[rev-vdW-DF2] SiBr2 adsorbed on Si-terminated TiSi(210) (axes b < c < a): nearest-neighbour Br_ads–Ti_surf distance = 2.69 angstrom, nearest-neighbour Si_ads–Ti_surf distance = 2.44 angstrom, shortest bond from adsorbate Si to surface Si = 2.82 angstrom, longest Br–Si bond in the adsorbed species = 2.44 angstrom